Simulation summary

compound & theory & remark & thermochemical threshold E$_{th}$(0 K) [eV] \\
\hline
gas-phase dissociative electron attachment e⁻ + MgEtCl → MgEt⁻ + Cl & B2GP-PLYP-D3(BJ)//ωB97X-D3(BJ) & not checked against measurements & 4.03 \\